Calculated properties

Within r2SCAN meta-GGA, Co on the Al site (Co_Al) in triclinic AlPS3Se (P1, No. 1) (substituted fraction x = 1/6) is found to have a lattice parameter a of 5.604 Å, a b of 5.703 Å, a lattice constant c of 5.933 Å, an average of the 4 shortest interatomic distances from the doping site of 2.247 Å and a change in cell volume per atom of -0.375 %.
In substituting for Si in CrB-type YSi (Cmcm) (1 in 16) was studied in DFT (PBEsol), where its energy of substitution equals 1.13 eV.
tetragonal Hf3MoRu2 (P4/mmm, No. 123) was studied in DFT (PBEsol), where its density of states N(E) averaged over approximately E_F ± 0.2 eV equals 0.655 states/eV per atom, its Voigt–Reuss–Hill shear modulus equals 87.48 GPa, its E_Hill equals 228.9 GPa, its C11 equals 330.3 GPa, its C12 equals 148.3 GPa and its C13 equals 123.8 GPa.
Within DFT-LDA, Ge on the Ni site (Ge_Ni) in CrB-type nickel monoboride (substituted fraction x = 1/12) (remark: doubtful: it includes the strain energy of another functional's geometry) is found to have an energy of substitution of 4.28 eV.
Within SevenNet-0 (machine-learned potential), tetragonal Ce4TeSe3F4 (I4mm, No. 107) is found to have a compression modulus of 58 GPa.
monoclinic Y2Fe2In (P2/m, No. 10) was studied in HSE06 hybrid DFT, where its calculated band gap equals 0.00 eV.
Within DFT (PBEsol), Be on the Si site (Be_Si) in tetragonal zinc orthosilicate (I-42d, No. 122) (substituted fraction x = 1/6) is found to have a calculated largest eigenvalue gap in the neighborhood of the Fermi level of 2.486 eV and a calculated energy gap between occupied and unoccupied states of 0.133 eV. In the lab, undoped Zn2SiO4 (willemite, R-3) shows a band gap of 5.4 eV.
Within rVV10, Ni on the Zn site (Ni_Zn) in hexagonal ZnC (P6_3/mmc, No. 194) (Ni doping level: 25%) is found to have a density of states N(E) averaged over approximately E_F ± 0.4 eV of 0.378 states/eV per atom.
Al on the Ge site (Al_Ge) (5-fold site) in tetragonal LaNiGe3 (I4mm, No. 107) (substituted fraction x = 1/15) was studied in DFT (PBEsol), where its energy of substitution equals 0.14 eV.
Within GW (G0W0 from r2SCAN), a neutral Si vacancy in CaGa2SiN4 (I-42m) (32-atom cell) is found to have a calculated largest eigenvalue gap in the neighborhood of the Fermi level of 1.171 eV and a calculated energy gap between occupied and unoccupied states of 1.171 eV.
A neutral O vacancy defect (Vac_O) (site 3 of 4) in tetragonal Ba3ZrTa2O9 (P4/mmm, No. 123) (30-atom supercell, elemental reference states) was studied in MACE-MPA-0 (machine-learned potential), where its defect formation energy equals 5.82 eV.
Within r2SCAN+SOC, Ga substituting for Sn (site 1 of 2) in Pd12CuSn3 (P4/mmm) (1 in 6) (remark: doubtful: it includes the strain energy of another functional's geometry) is found to have an energy of substitution of 0.18 eV.
Within r2SCAN meta-GGA, a (010)-oriented monoclinic MgAg2SiSSe3 surface (Cm, No. 8) (film thickness 8.1 Å) is found to have a VBM depth below vacuum of 5.96 eV.
Within HSE12s, the (10-11) surface of CoPd (R-3m) (9.1 Å film) (remark: doubtful: the cells may be in different spin or electronic states, so their differences needn't come from the stated change) is found to have a magnetic moment of 1.19 μB/atom.
Within HSE06 hybrid DFT, a (10-10)-oriented hexagonal ScPd6Sn2 surface (P-62m, No. 189) (film thickness 6.5 Å) is found to have an electron work function of 4.63 eV.
A neutral Cs vacancy defect (Vac_Cs) in cubic CsTe2O6 (Fd-3m, No. 227) (36-atom supercell) was studied in mBEEF, where its density of states N(E) averaged over approximately E_F ± 0.4 eV equals 0.075 states/eV per atom.